When the bcc Mo(110) / 3.6 F atoms per nm² / bcc Mo(110) junction (listed from the bottom up, close-packed rows parallel) is calculated with DFT (r2SCAN) (remark: an idealized interface), the net areal charge of the F from Bader (QTAIM) partitioning is -2.8 e/nm².
When a Zn atom (with a share of the trapped electrons; neighbours O at 1.97, 2.03 and 2.18 Å; nearest metal Ga at 2.44 Å; 1.89 Å from the defect) at an O vacancy holding one H (charge -1; as H on metal; the missing O was bonded to 1 In, 1 Ga and 2 Zn; nearest metals Ga at 1.7 Å, Zn at 1.9 Å, In at 2.4 Å, Zn at 2.5 Å and Ga at 3.5 Å) in a-InGaZnO4 obtained at a quenching rate of 3 K ps⁻¹ is calculated with HSE06 ΔSCF on r²SCAN geometries (remark: not checked against measurements; a learned potential made the glass; it may ionize in a larger cell; metals trap two of the electrons, and in HSE06 such forms are almost never as stable as charge +1; without the cell's charged background, about 0.2 eV higher per unit of positive charge), the zinc 2p core-level binding energy minus its mean value in the film without defects is -0.49 eV.
When polar orthorhombic (Pca21) HfO2 with Nb on 6.25% of the cation sites and N on 3.12% of the anion sites (no applied stress, random alloy modelled by one Hf30Nb2O62N2 SQS, single-domain, axis convention: 1 the longest axis, 3 parallel to P on the fluorite-referenced branch) is calculated with DFT-PBEsol (remark: not checked against measurements), the piezoelectric stress constant e33 is -1.32 C/m², the piezoelectric stress constant e31 is -1.84 C/m², the piezoelectric stress constant e32 is -1.59 C/m², the piezoelectric stress constant e15 is -0.32 C/m² and the piezoelectric stress constant e24 is 0.77 C/m².
We ran PBE0-D3(BJ)//ωB97X-D3(BJ) on gaseous TaEtCl3⁻ (triplet, anion of: trichloro(ethyl)tantalum) (remark: the singlet is spin-contaminated, so the true gap may differ much; a ground state's spin is unsure) and found that its S–T gap E_singlet − E_triplet (without ZPVE) is 0.20 eV.
When the aqueous-phase hydrolysis of the Ge-Si linkage by water in the GeH2(SiH3)-SiH3 cluster representing SiGe (in pure water, 3 extra waters treated explicitly, direct reaction without adduct formation, not the most favorable pathway found) is calculated with DLPNO-CCSD(T)/CBS//B3LYP-D4 plus ωB97M-V/SMD solvation (remark: this method missed its lab check; ωB97M-V's barriers for Ge and SiGe are far above those from measured etch rates), the maximum Gibbs energy rise from the reactants or any minimum to a later transition state at 25 °C is 217.6 kJ/mol.
We ran r²SCAN+rVV10 on HfO2 (polar orthorhombic Pca2₁) doped with Ba on 3.12% of the cation sublattice and charge-balanced by vacancies on 1.56% of O sites (film orientation (111), biaxial strain -2%, one Hf31BaO63 SQS, switching path: uniform, via tetragonal) (remark: not checked against measurements; the tetragonal structure is no minimum here, so the path may pass by others) and found that its energy barrier to polarisation reversal, ΔE_b is 85.7 meV per formula unit, its energy difference between the reversed and initial states at fixed dopant positions is 75.2 meV per formula unit, its ½ΔP on switching, c-axis component is 52.5 μC cm⁻² and its OOP spontaneous polarization is 31.3 μC cm⁻².
We ran r²SCAN+rVV10 on Ce-substituted HfO2 with the tetragonal P42/nmc structure and an Ce cation fraction of 3.12% (σ = 0, single SQS configuration, Hf31CeO64) and found that its shortest cell edge in the pseudocubic setting is 5.058 Å, its intermediate pseudocubic lattice constant is 5.058 Å and its long-axis lattice parameter of the pseudocubic cell is 5.186 Å.
When the elementary step Ta(NH)Cl4(ad) → TaCl4(ad) + NH(ad) on ε-TaN(10-11) terminated by N atoms is calculated with harmonic transition-state theory on rev-vdW-DF2 (remark: this method missed its lab check on barriers; a bond is so stretched that an adsorbate may be little more than its pieces; the barrier may be far too high, as the path may not begin at the reactant's lowest pose), the log10(k_f/s⁻¹) at 200 °C is -3.2, the log10(k_f/s⁻¹) at 300 °C is -0.4 and the log10(k_f/s⁻¹) at 400 °C is 1.5.
When a surface Al atom (bonded to 6 Ru and 3 Al, and to O of the adsorbate; level with the adsorbate-free surface's top heavy atom) beside reacted HCOOH (split into CHO2 (on Al and Ru) and H (on Ru)) on pristine RuAl (110) facet (at a coverage of 1.00/nm²) is calculated with PBEsol ΔSCF on r²SCAN+rVV10 geometries (remark: its lab check passed, but had no case like this; other products may be lower), the Al 2p3/2 chemical shift referenced to the substrate's own Al 2p3/2 line is 0.69 eV.
We ran r²SCAN+rVV10 on adsorbed SiCl4 on Ge(111):H with every surface Ge site bearing one H (undissociated, 0.80 molecules/nm²) and found that its net charge of the adsorbed species by Bader partitioning is -0.01 e and its change in vacuum level on adsorption is -0.05 eV.
We ran HSE06 on r²SCAN geometries on an O atom (bonded to 4 Zn; 3.94 Å from the defect) at an O vacancy holding two H (charge +2; as one H on metal and a hydroxyl; the missing O was bonded to 2 Ga and 1 Zn; nearest metals Ga at 1.9 Å, Ga at 2.0 Å, Zn at 2.9 Å, Ga at 3.3 Å and Ga at 3.3 Å) in amorphous phase of In-Ga-Zn-O with 1:3:2 cation stoichiometry (remark: such values missed their lab check; a learned potential made the glass) and found that its ¹⁷O quadrupole coupling constant (C_Q) is -1.31 MHz.
When rock-salt MgO with 2 Be for Mg in 16 formula units (one quasi-random cell, (001) film at +1% biaxial strain, space group P1) is calculated with DFT (LDA) (remark: not checked against measurements), the strain energy relative to the unstrained cell is 3.0 meV per formula unit and the in-plane stress (σ_xx + σ_yy)/2 (tensile positive) is 2.7 GPa.